Calculated properties

Calculations on O-vacancy defect near the interface of an amorphous ZrO2 film on amorphous Al2O3 (5.2 Å into the amorphous Al2O3 from interface 1, total charge 0, reaction: the O vacancy + H2 → 2 H on its cations) with HSE (remark: one path at one site in one model; not checked against measurements) yield an energy of the initial state with respect to the neutral site plus free H2 of 0.76 eV, a relative energy of the transition state (zero: separated neutral site and H2 gas molecule) of 1.31 eV and a formation energy of the final state from the neutral site and gas-phase H2 of -0.79 eV.